1. substitutional Cl at the O site in a-InGaZnO with In:Ga:Zn = 2:3:1, 4-fold O site, pre-defect distances 1.94/2.06 Å to Ga and 2.23/2.37 Å to In: HSE06 (relaxed in HSE06) (remark: a learned potential made the glass; not checked against measurements; one site in one model) ΔE for filling V_O with ½Cl₂ (q = 0 → +1, EF = E_CBM, negative if favorable) -1.78 eV, ΔE for filling V_O with ½Cl₂ (q = +2 → +1, EF = E_CBM, negative if favorable) -1.83 eV
2. amorphous Ga₂O₃ with one O atom replaced by N, O site, d(Ga–O) = 1.81, 1.89, 1.90 Å in the defect-free cell: r2SCAN meta-GGA (remark: a learned potential made the glass; not checked against measurements, and a related check on crystals missed; one site in one model) ΔE for filling V_O with ½N₂ (q = 0 → -1, EF = E_CBM, negative if favorable) -0.11 eV, ΔE for filling V_O with ½N₂ (q = +2 → -1, EF = E_CBM, negative if favorable) -2.62 eV
3. substitutional F at the O site in a-InGaZnO with In:Ga:Zn = 3:1:2, O site, d(In–O) = 2.07, 2.13, 2.15 Å in the defect-free cell: DD-PBE0 (remark: a learned potential made the glass; not checked against measurements; one site in one model) ΔE for filling V_O with ½F₂ (q = 0 → +1, EF = E_CBM, negative if favorable) -4.89 eV, ΔE for filling V_O with ½F₂ (q = +2 → +1, EF = E_CBM, negative if favorable) -4.51 eV
4. substitutional Cl at the O site in a-InGaZnO with In:Ga:Zn = 1:4:1, where the host O had bonds of 1.82 Å to Ga, 1.96 Å to Zn and 2.08 Å to In: DD-PBE0 (remark: a learned potential made the glass; not checked against measurements; one site in one model) ΔE for filling V_O with ½Cl₂ (q = 0 → +1, EF = E_CBM, negative if favorable) -0.75 eV, ΔE for filling V_O with ½Cl₂ (q = +2 → +1, EF = E_CBM, negative if favorable) -3.39 eV
5. N on O's site in amorphous InGaZnO4 of low density (5.24 g/cm³), at an O site originally bonded to Zn at 2.02 Å, Zn at 2.04 Å, In at 2.22 Å, In at 2.23 Å: HISS (remark: a learned potential made the glass; not checked against measurements, and a related check on crystals missed; one site in one model) ΔE for filling V_O with ½N₂ (q = 0 → -1, EF = E_CBM, negative if favorable) -0.82 eV, ΔE for filling V_O with ½N₂ (q = +2 → -1, EF = E_CBM, negative if favorable) -1.64 eV
6. F-doped amorphous Ga-Zn-O (one F_O, Ga:Zn = 1:1), oxygen site, original nearest neighbors: Ga 1.79 Å, Zn 1.90 Å, Zn 1.95 Å: HSE06 (relaxed in HSE06) (remark: a learned potential made the glass; not checked against measurements; one site in one model) ΔE for filling V_O with ½F₂ (q = 0 → +1, EF = E_CBM, negative if favorable) -3.75 eV, ΔE for filling V_O with ½F₂ (q = +2 → +1, EF = E_CBM, negative if favorable) -5.59 eV
7. substitutional F at the O site in a-InGaZnO with In:Ga:Zn = 5:1:6, averaged over sites: HSE06 hybrid DFT (remark: a learned potential made the glass; not checked against measurements) ΔE for filling V_O with ½F₂ (q = 0 → +1, EF = E_CBM, negative if favorable) -4.28 eV
8. N-doped amorphous Ga-Zn-O (one N_O, Ga:Zn = 5:1), O site, d(Ga–O) = 1.87, 1.93, 1.95 Å in the defect-free cell: r2SCAN meta-GGA (remark: a learned potential made the glass; not checked against measurements, and a related check on crystals missed; one site in one model) ΔE for filling V_O with ½N₂ (q = 0 → -1, EF = E_CBM, negative if favorable) -0.78 eV, ΔE for filling V_O with ½N₂ (q = +2 → -1, EF = E_CBM, negative if favorable) -1.01 eV
9. N on O's site in amorphous In-Ga-Zn oxide (In:Ga:Zn = 1:2:1), at an O site originally bonded to Ga at 1.88 Å, Ga at 1.93 Å, Ga at 1.98 Å: HSE06 (relaxed in HSE06) (remark: a learned potential made the glass; not checked against measurements, and a related check on crystals missed; one site in one model; includes a lasting rearrangement of the glass) ΔE for filling V_O with ½N₂ (q = 0 → -1, EF = E_CBM, negative if favorable) -0.53 eV, ΔE for filling V_O with ½N₂ (q = +2 → -1, EF = E_CBM, negative if favorable) -0.09 eV
10. F on O's site in amorphous In-Ga-Zn oxide (In:Ga:Zn = 1:3:2), at an O site originally bonded to Ga at 1.87 Å, Ga at 1.87 Å, Ga at 1.88 Å: HSE06 (relaxed in HSE06) (remark: a learned potential made the glass; not checked against measurements; one site in one model) ΔE for filling V_O with ½F₂ (q = 0 → +1, EF = E_CBM, negative if favorable) -3.95 eV
11. F on O's site in amorphous In-Ga oxide (In:Ga = 1:1), at an O site originally bonded to Ga at 1.82 Å, In at 2.03 Å, Ga at 2.11 Å: HISS (remark: a learned potential made the glass; not checked against measurements; one site in one model) ΔE for filling V_O with ½F₂ (q = 0 → +1, EF = E_CBM, negative if favorable) -3.69 eV, ΔE for filling V_O with ½F₂ (q = +2 → +1, EF = E_CBM, negative if favorable) -6.16 eV
12. substitutional Cl at the O site in a-InGaZnO with In:Ga:Zn = 1:3:6, O site originally coordinated by Ga (1.83 Å) and three Zn (1.94, 1.94 and 2.40 Å): HSE06 hybrid DFT (remark: a learned potential made the glass; not checked against measurements; one site in one model) ΔE for filling V_O with ½Cl₂ (q = 0 → +1, EF = E_CBM, negative if favorable) -1.07 eV, ΔE for filling V_O with ½Cl₂ (q = +2 → +1, EF = E_CBM, negative if favorable) -1.62 eV
13. F-doped amorphous In-Zn-O (one F_O, In:Zn = 1:5), at an O position whose bonds to Zn were 1.96, 1.99, 2.01 and 2.09 Å long before the defect was created: DD-PBE0 (remark: a learned potential made the glass; not checked against measurements; one site in one model) ΔE for filling V_O with ½F₂ (q = 0 → +1, EF = E_CBM, negative if favorable) -4.14 eV, ΔE for filling V_O with ½F₂ (q = +2 → +1, EF = E_CBM, negative if favorable) -4.18 eV
14. substitutional F at the O site in a-InGaZnO with In:Ga:Zn = 4:1:1, at an O position whose bonds to In were 2.12, 2.15, 2.17 and 2.20 Å long before the defect was created: DD-PBE0 (remark: a learned potential made the glass; not checked against measurements; one site in one model) ΔE for filling V_O with ½F₂ (q = 0 → +1, EF = E_CBM, negative if favorable) -4.32 eV, ΔE for filling V_O with ½F₂ (q = +2 → +1, EF = E_CBM, negative if favorable) -3.64 eV
15. Cl on O's site in amorphous In-Ga-Zn oxide (In:Ga:Zn = 1:1:2), mean over sites: r2SCAN meta-GGA (remark: a learned potential made the glass; not checked against measurements) ΔE for filling V_O with ½Cl₂ (q = +2 → +1, EF = E_CBM, negative if favorable) -2.26 eV
16. Cl-doped amorphous Ga-Zn-O (one Cl_O, Ga:Zn = 1:5), at an O position whose bonds to Zn were 1.82, 2.05, 2.12 and 2.18 Å long before the defect was created: DD-PBE0 (remark: a learned potential made the glass; not checked against measurements; one site in one model) ΔE for filling V_O with ½Cl₂ (q = 0 → +1, EF = E_CBM, negative if favorable) -1.56 eV, ΔE for filling V_O with ½Cl₂ (q = +2 → +1, EF = E_CBM, negative if favorable) -2.92 eV
17. F-doped amorphous Ga-Zn-O (one F_O, Ga:Zn = 2:1), O site originally coordinated by two Ga at 1.82 and 1.84 Å and one Zn at 1.95 Å: r2SCAN meta-GGA (remark: a learned potential made the glass; not checked against measurements; one site in one model; includes a lasting rearrangement of the glass) ΔE for filling V_O with ½F₂ (q = 0 → +1, EF = E_CBM, negative if favorable) -4.43 eV, ΔE for filling V_O with ½F₂ (q = +2 → +1, EF = E_CBM, negative if favorable) -5.12 eV
18. F on O's site in amorphous In2O3, at an O site originally bonded to In at 2.12 Å, In at 2.13 Å, In at 2.26 Å, In at 2.36 Å: r2SCAN meta-GGA (remark: a learned potential made the glass; not checked against measurements; one site in one model) ΔE for filling V_O with ½F₂ (q = 0 → +1, EF = E_CBM, negative if favorable) -5.09 eV, ΔE for filling V_O with ½F₂ (q = +2 → +1, EF = E_CBM, negative if favorable) -4.36 eV
19. F on O's site in amorphous In-Zn oxide (In:Zn = 2:1), at an O site originally bonded to In at 2.04 Å, In at 2.05 Å, In at 2.11 Å: r2SCAN meta-GGA (remark: a learned potential made the glass; not checked against measurements; one site in one model) ΔE for filling V_O with ½F₂ (q = 0 → +1, EF = E_CBM, negative if favorable) -4.46 eV, ΔE for filling V_O with ½F₂ (q = +2 → +1, EF = E_CBM, negative if favorable) -3.91 eV
20. N on O's site in amorphous In-Zn oxide (In:Zn = 1:1), at an O site originally bonded to Zn at 1.95 Å, In at 2.05 Å, In at 2.11 Å: DD-PBE0 (remark: a learned potential made the glass; not checked against measurements, and a related check on crystals missed; one site in one model) ΔE for filling V_O with ½N₂ (q = 0 → -1, EF = E_CBM, negative if favorable) 0.70 eV, ΔE for filling V_O with ½N₂ (q = +2 → -1, EF = E_CBM, negative if favorable) 0.16 eV
21. substitutional F at the O site in a-InGaZnO with In:Ga:Zn = 5:1:3, O site originally coordinated by Ga (1.88 Å) and three In (2.16, 2.18 and 2.23 Å): r2SCAN meta-GGA (remark: a learned potential made the glass; not checked against measurements; one site in one model) ΔE for filling V_O with ½F₂ (q = 0 → +1, EF = E_CBM, negative if favorable) -5.11 eV, ΔE for filling V_O with ½F₂ (q = +2 → +1, EF = E_CBM, negative if favorable) -3.92 eV
22. N-doped amorphous In-Ga-O (one N_O, In:Ga = 1:5), O site originally coordinated by two Ga at 1.85 and 1.86 Å and one In at 2.18 Å: HSE06 (relaxed in HSE06) (remark: a learned potential made the glass; not checked against measurements, and a related check on crystals missed; one site in one model) ΔE for filling V_O with ½N₂ (q = 0 → -1, EF = E_CBM, negative if favorable) 0.22 eV, ΔE for filling V_O with ½N₂ (q = +2 → -1, EF = E_CBM, negative if favorable) -1.61 eV
23. N-doped amorphous In-Zn-O (one N_O, In:Zn = 1:2), at the oxygen position bound to zinc at 1.92, 1.99 and 2.06 Å and to indium at 2.28 Å before defect formation: HISS (remark: a learned potential made the glass; not checked against measurements, and a related check on crystals missed; one site in one model) ΔE for filling V_O with ½N₂ (q = 0 → -1, EF = E_CBM, negative if favorable) 0.27 eV, ΔE for filling V_O with ½N₂ (q = +2 → -1, EF = E_CBM, negative if favorable) -0.02 eV
24. substitutional N at the O site in a-InGaZnO with In:Ga:Zn = 3:2:1, nearest neighbors of the original O atom: Ga (1.88 Å), Zn (1.98 Å), In (2.36 Å), In (2.58 Å): DD-PBE0 (remark: a learned potential made the glass; not checked against measurements, and a related check on crystals missed; one site in one model) ΔE for filling V_O with ½N₂ (q = 0 → -1, EF = E_CBM, negative if favorable) -1.12 eV, ΔE for filling V_O with ½N₂ (q = +2 → -1, EF = E_CBM, negative if favorable) -1.83 eV